Computed values

- monoclinic SbO2F (C2/c): HSE06 computed E_g 3.26 eV
- tetragonal Nb3Al (triniobium aluminide) (P4/mmm), (102)-oriented surface: r²SCAN WF 4.49 eV
- monoclinic BaNi2SiO6 (P21/m): r²SCAN+U (remark: the magnetic order is undecided) largest atom-resolved magnetic moment 1.63 μ_B, saturation magnetization 0.09 T, lowest energy among non-FM spin configurations, referenced to FM -35 meV per magnetic atom
- InAl3N4 (P21): r²SCAN net spin moment 0.00 μB per atom
- sulvanite Cu3NbTe4 (P-43m): HSE06 computed E_g 1.52 eV
- cubic perovskite strontium cobaltite, (210)-oriented surface: r²SCAN specific surface energy 0.98 J m-2
- triclinic BiCu3SnS4 (P1): r²SCAN+rVV10 net spin moment 0.00 μB per atom
- Fe4Co4C (I4/mmm), (101) surface: r²SCAN specific surface energy 2.19 J m-2
- hexagonal TiVCrSb3 (P-6c2): r²SCAN ρ 6.59 g/cm3, energy relative to the most stable decomposition products 19 meV atom⁻¹, cohesive energy E_c 3.72 eV atom⁻¹, total density of states (TDOS) at E_F 0.41 per eV per atom
- Hf3Ni2Si3 (Cmcm): r²SCAN computed E_g 0.00 eV
- monoclinic Na2Mg3F8 (C2/m): r²SCAN net spin moment 0.00 μB per atom
- pyrite-type zinc peroxide: r²SCAN mean atomic volume 9.6 Å^3/atom
- B2 TiZn (Pm-3m): PBEsol net spin moment 0.00 μB per atom
- rhombohedral NaPb (R-3m): r²SCAN+rVV10 ρ 6.06 g/cm3, cohesive energy E_c 2.28 eV atom⁻¹, total density of states (TDOS) at E_F 0.183 per eV per atom
- trigonal VCoP2 (P-3m1): r²SCAN bulk modulus K 140 GPa
- orthorhombic CuV8O20 (Pmm2): r²SCAN (remark: the magnetic order is undecided) largest atom-resolved magnetic moment 0.18 μ_B, saturation magnetization 0.03 T, magnitude of the spin polarisation of the Fermi-level density of states 98 %, lowest energy among non-FM spin configurations, referenced to FM 0.0 meV per magnetic atom